Simulation summary

## In2Se3 [P-3m1]
HSE06+SOC results
undoped conductivity over relaxation time (a, 300 K): 7.3e-05 ×10¹⁸ per Ω m s
undoped conductivity over relaxation time (c, 300 K): 8.4e-05 ×10¹⁸ per Ω m s